SrZn3Ga9 (space group P-1), neutral vacant Ga site (next to 8 Ga, 2 Sr and 2 Zn), vs. pure elements, 26 atoms/cell by HSE (remark: doubtful: it includes the strain energy of another functional's geometry) → formation energy 0.01 eV
HfZrTiPd4As4 (space group P1), neutral vacant Pd site (site 4 of 4), vs. pure elements, 33 atoms/cell by GGA-PBEsol → formation energy 1.16 eV
Na2Pd3O4 (space group Immm), neutral vacant Na site, vs. pure elements, 36 atoms/cell by r²SCAN → formation energy 2.45 eV
Cu6NbWTe8 (space group P-4m2), neutral Nb-on-Te antisite (next to 3 Cu and 1 Nb), 32-atom cell, from the pure elements by GGA-PBEsol → formation energy 4.27 eV
Ca5MnP4 (space group Cm), neutral Mn-on-Ca antisite defect (site 3 of 5), vs. pure elements, 30 atoms/cell by r²SCAN+rVV10 (remark: not the ground state) → formation energy 2.46 eV
InGa5P6 (space group P-4m2), neutral Ga-on-P antisite defect (site 2 of 3), vs. pure elements, 24 atoms/cell by GGA-PBEsol → formation energy 1.99 eV
MgZnS2 (space group I-42d), neutral vacant S site, vs. pure elements, 32 atoms/cell by PET-OMat-S (machine-learned potential) → formation energy 3.85 eV
GeAl2O4 (space group Ama2), neutral vacant O site (site 3 of 3), vs. pure elements, 42 atoms/cell by GGA-PBEsol → formation energy 5.89 eV
Y2MnNiO6 (space group C2/m), neutral interstitial H, vs. pure elements, 40 atoms/cell by GAM (remark: doubtful: it includes the strain energy of another functional's geometry) → formation energy 3.43 eV
Mg4SnSiO8 (space group C2/m), neutral vacant O site (next to 3 Mg and 1 Sn), vs. pure elements, 28 atoms/cell by HSE → formation energy 4.57 eV
Sr2Pd4Zn3Al (space group P-4m2), neutral vacant Zn site (4-fold site), vs. pure elements, 30 atoms/cell by HSE (remark: doubtful: it includes the strain energy of another functional's geometry) → formation energy 1.12 eV
GdAl3C3 (space group P63/mmc), neutral C-on-Al antisite defect (3-fold site), vs. pure elements, 42 atoms/cell by HSE (remark: doubtful: it includes the strain energy of another functional's geometry) → formation energy 4.75 eV
ZrTi2VN4 (space group F222), neutral vacant vanadium site, vs. pure elements, 32 atoms/cell by PET-OMat-S (machine-learned potential) → formation energy 1.09 eV
Ba2AlTe4 (space group P21/m), neutral Ba vacancy (9-fold site), 28-atom cell, from the pure elements by r²SCAN+D3(BJ) (remark: doubtful: it includes the strain energy of another functional's geometry) → formation energy 6.01 eV
Cu3AsS4 (space group P-43m), neutral K interstitial, 32-atom cell, from the pure elements by r²SCAN → formation energy 1.14 eV
SrAuZn3 (space group I4mm), neutral vacant Sr site, vs. pure elements, 25 atoms/cell by r²SCAN → formation energy 3.18 eV
HfPd2In (space group P4/mmm), neutral Hf-on-Pd antisite defect, vs. pure elements, 32 atoms/cell by r²SCAN → formation energy 1.51 eV
HfPd3 (space group Pm-3m), neutral vacant Pd site, supercell of 32 atoms, under hafnium-rich conditions by GGA-PBEsol → formation energy 1.36 eV
Pt12AgZn3 (space group P4/mmm), neutral Ag-on-Zn antisite defect (site 1 of 2), vs. pure elements, 32 atoms/cell by r²SCAN+SOC (remark: doubtful: it includes the strain energy of another functional's geometry) → formation energy 1.56 eV
RbNaPtAs2 (space group C2/c), neutral Li interstitial, 30-atom cell, from the pure elements by MACE-MPA-0 (machine-learned potential) → formation energy 0.27 eV
V13Pd3 (space group Amm2), neutral V vacancy (site 2 of 7), 32-atom cell, V-rich by vdW-DF3-opt1 (remark: doubtful: it includes the strain energy of another functional's geometry) → formation energy 2.30 eV
Al4Ti2C5 (space group R-3m), neutral vacant C site (next to 3 Al and 3 Ti), vs. pure elements, 33 atoms/cell by OFR2 (remark: doubtful: it includes the strain energy of another functional's geometry) → formation energy 0.78 eV
KNaPb2Br6 (space group R3), neutral vacant Pb site (site 2 of 2), vs. pure elements, 30 atoms/cell by SevenNet-l3i5 (machine-learned potential) → formation energy 2.43 eV
NbIrNi4 (space group F-43m), neutral Ir-on-Nb antisite, 24-atom cell, from the pure elements by HSE (remark: doubtful: it includes the strain energy of another functional's geometry) → formation energy -0.34 eV